According to r²SCAN ΔSCF on r²SCAN+rVV10 geometries, a surface Hf atom (bonded to 6 O, and to O of the adsorbate; 1.1 Å below the adsorbate-free surface's top heavy atom; one of 3 alike) beside intact adsorbed W(CO)6 on pristine monoclinic HfO₂(1̄11) (surface concentration Γ = 0.76 nm⁻²) (remark: its lab check passed, but had no case like this; less sure for a transition metal in a compound) has a Hf 4f7/2 core-level shift with respect to the substrate line of 0.18 eV, an initial-state part of BE(Hf 4f7/2) − BE(substrate Hf 4f7/2) of 0.15 eV and a final-state contribution to the Hf 4f7/2 core-level shift relative to the substrate peak of 0.03 eV.